Simulation summary

MgCu2O3 [P4mm, No. 99], at 6 GPa / rev-vdW-DF2 (remark: doubtful) / density of states within about 0.4 eV of the Fermi energy 0.335 states/eV per atom
δ3-MoN, +1.5% biaxial strain in the (0001) plane, other dimensions held / DFT (PBE) / density of states within about 0.4 eV of the Fermi energy 0.402 states/eV per atom / energy difference ΔE with respect to the unstrained lattice 9.324 meV per atom / average in-plane stress (σxx + σyy)/2 (tensile > 0) 9.987 GPa